Computed values

| Formula | Symmetry | System | Method | Remark | Result |
|---|---|---|---|---|---|
| ordered GaP0.5As0.5 | - | (100) slab, thickness ≈ 8 Å, indexed as {11-20} in the underlying hexagonal cell | revPBE | - | electron affinity 3.65 eV |
| ZrSnSe4 | P-3m1 | - | DFT (LDA) | - | calculated E_LUMO − E_HOMO 0.047 eV |
| AlBN2 | R3m, No. 160 | - | rev-vdW-DF2 | - | calculated Eg (direct) 4.102 eV |
| Al8C3Si3 | P1 | neutral Si interstitial, 28-atom cell, from the pure elements | rev-vdW-DF2 | doubtful: it includes the strain energy of another functional's geometry | E_form 0.81 eV |
| TaTiCN | P4/mmm, No. 123 | C_{N}^0, 32-atom simulation cell, with respect to the elemental phases | DFT-PBEsol | doubtful: it includes the strain energy of another functional's geometry | E_form 1.18 eV |
| Ru2Rh | Cmcm | (001) surface, 10.7 Å film | DFT-PBE | - | E_vac − EF 5.12 eV |
| ordered PtSi0.5Ge0.5 | Pmc21, No. 26 | - | DFT (r2SCAN) | - | density of states N(E) averaged over approximately EF ± 0.4 eV 0.230 states/eV per atom |
| rock-salt hafnium nitride | Fm-3m, No. 225 | - | revPBE | - | density of states N(E) averaged over approximately EF ± 0.2 eV 0.302 states/eV per atom; average electron speed at the Fermi level 11.03 10⁵ m/s |
| ScInN2 | Pm | neutral Sc vacancy (site 2 of 3), 24-atom cell, from the pure elements | DFT-PBEsol | doubtful: it relaxed to a cell whose proportions differ from the given one's by over 8% | E_form 9.23 eV |
| Cu2FeSSe2 | P3m1, No. 156 | V_{Se}^0 (site 2 of 4), 36-atom simulation cell, with respect to the elemental phases | DFT-PBEsol | - | E_form 1.15 eV |
| ordered Ge0.25Si0.75 | R3m, No. 160 | (11-20) facet, slab thickness 11.6 Å, H-passivated | HSE06@PBE | - | calculated Eg (direct) 1.553 eV |
| intermetallic Ta2NbCo9 | P-3m1, No. 164 | (0001) facet, 18.9 Å slab | DFT-PBE | - | average distance from each atom to its closest neighbor 2.538 angstrom; slab thickness d between the centres of the outermost atoms 16.68 angstrom; shortest interatomic distance 2.495 angstrom |
| intermetallic NiCu4 | R-3m, No. 166 | - | MACE-MPA-0 (machine-learned potential) | - | K0 142 GPa |
| GeSb2Se4 | R3m, No. 160 | - | optB86b-vdW | doubtful: the gap is so narrow that the bands may be inverted | hole effective mass (harmonic mean over directions) 0.139 m_e |
| SrCu2As2 (strontium copper arsenide) | P-3m1, No. 164 | S_{As}, S doping level: 8.33% | DFT (r2SCAN) | - | a-axis length 4.071 angstrom; c-axis length 7.140 angstrom; mean dopant-site bond length (CN = 4) 2.459 angstrom; ΔV_atom/V_atom -0.637 % |
| Ga2Al3P3As2 | Imm2 | (100) surface, 4.0 Å film | DFT (LDA) | - | ionization potential (IP) 5.84 eV |